At the optB88-vdW level, Sc2Hf2Zr(0001) (R-3m) (13.0 Å thin film) shows a vacuum work function of 4.64 eV.
According to EV93, Pt3Ni (Pmmm) has a density of states N(E) averaged over approximately E_F ± 0.2 eV of 1.465 states/eV per atom, a mean Fermi speed of 2.972 10⁵ m/s, a spin polarisation in the vicinity of the Fermi level of -39.07 % and a maximum local spin moment of 0.865 Bohr magnetons.
According to PBEsol, a Sc atom occupying a W lattice site (site 1 of 2) in monoclinic WO3 (P2_1/c) (1 out of 8) has a lattice parameter a of 7.712 Å, a lattice parameter b of 7.645 Å, a lattice parameter c of 10.92 Å, a ⟨d⟩ from the doped site to its 6 NNs of 2.042 Å and a change in cell volume per atom of 3.908 %.
According to HSE06, CaZn2GaSi (I-4m2) (remark: doubtful: it includes the strain energy of another functional's geometry) has a formation enthalpy of -0.24 eV atom⁻¹.
At the r2SCAN level, Ca2Cr2O5 (Cm) (remark: not the ground state) shows a maximum local spin moment of 2.504 Bohr magnetons.
According to HSE06, the (010) surface of In2Te (Cmcm) (12.9 Å film) (remark: doubtful: it includes the strain energy of another functional's geometry) has an E_surf of 0.28 J m⁻².
According to r2SCAN, the (10-10) surface of Ba2Mg6Sn3 (P-62m) (15.1 Å film) has a mean nearest-neighbour distance of 3.028 Å, a film thickness measured between the outermost atomic centers of 13.25 Å and a minimum nearest-neighbour distance of 2.839 Å.
At the optB88-vdW level, Ag7Cu3(110) (P4/mmm) (6.0 Å thin film) (remark: doubtful) shows a density of states N(E) averaged over approximately E_F ± 0.2 eV of 0.251 states/eV per atom.
At the rVV10 level, a sheet of CaBi2S4 (R-3m) (2 layers) shows an E_vac − E_CBM of 5.14 eV.
At the PET-OMat-S (machine-learned potential) level, Ag2AlTe3(010) (Cc) (19.9 Å thin film) shows an E_surf of 0.29 J m⁻².
At the r2SCAN level, CsS (P-62m) shows an electron band mass of 0.60 m₀.
According to PBEsol, Sr2SiO4(010) (Fddd) (5.1 Å thin film) has an E_vac − E_CBM of 2.30 eV.
According to HSE06, a S atom occupying an O lattice site (6-fold site) in Ac2O3 (P-3m1) (1 out of 27) has a substitutional energy of 1.86 eV.
According to optPBE-vdW, Ta2Pt2SiGe (Pmn2_1) (remark: doubtful: it includes the strain energy of another functional's geometry) has a mixing enthalpy with respect to Pnma TaPtSi and Pnma TaPtGe of 2.583 meV per atom.
At the vdW-DF2 level, Ti6CoNi5 (C2/m) (remark: doubtful: it includes the strain energy of another functional's geometry) shows a formation enthalpy of -0.35 eV atom⁻¹.
At the LDA level, Hf3TaRh2 (P4/mmm) shows a density of states N(E) averaged over approximately E_F ± 0.2 eV of 0.672 states/eV per atom.